According to ωB97X-D3(BJ), the exit-channel complex of the gas-phase RhCl(PF3)2 + SiH2I2 → RhI(PF3)2 + SiH2ClI ligand exchange (total electron spin 0) has a Rh–Cl distance (bond broken in the reaction) of 3.65 Å, a MBO(Rh–Cl) for the bond broken during the reaction of 0.00, a Si–I distance (bond broken in the reaction) of 3.34 Å, a MBO(Si–I) for the bond broken during the reaction of 0.09, a Rh-I bond distance (bond that forms during the reaction) of 2.58 Å and a Rh-I MBO (bond formed on reaction) of 0.91. At the ωB97X-D3(BJ) level, the gas-phase complex formed between RhCl(PF3)2 and (CH3)3CNH2 before protolysis releases HCl and leaves Rh((CH3)3CNH)(PF3)2 (total electron spin 0) shows a Rh–Cl distance (bond broken in the reaction) of 2.34 Å, a MBO(Rh–Cl) for the bond broken during the reaction of 0.72, a H–N distance (bond broken in the reaction) of 1.02 Å, a MBO(H–N) for the bond broken during the reaction of 0.93, a Rh-N bond distance (bond that forms during the reaction) of 2.15 Å and a Rh-N MBO (bond formed on reaction) of 0.43.